| compound | system | theory | remark | intrinsic activation energy of the surface step, from the adsorbed reactant [eV] |
|---|---|---|---|---|
| reaction Ru(cyclo[CCHCHCHCH])(Cp)* → Ru(Cp)* + cyclo[CCHCHCHCH]* on Ru(10-11) | - | r2SCAN+rVV10//rev-vdW-DF2 | the same calculation in rev-vdW-DF2 missed its lab check | 0.65 |
| reaction cyclo[C(CCH)CCHCHCHCH]* → cyclo[C(C)CCHCHCHCH]* + CH* on Mo(110) precovered with 10.7 O per nm² | cell cross-section 1.12 nm^2 | optB88-vdW//rev-vdW-DF2 | the same calculation in rev-vdW-DF2 missed its lab check on clean surfaces' barriers; the layer rearranges into a higher form than its reference, and a lower one may exist; the layer has a lower arrangement that the search missed; the barrier may be too high, as the path starts above the reactants' lowest state | 1.41 |